Calculated properties

Crystal & Symmetry & Method & Largest atomic moment [μB] & Magnetisation [T] & Size of the spin polarisation at Fermi level [%] & Lead of parallel spins over the best other order [meV per magnetic atom] \\
\hline
Mn$_2$Co$_2$N & P4/mmm, no. 123 & r²SCAN & 3.94 & 2.17 & 53 & 13 \\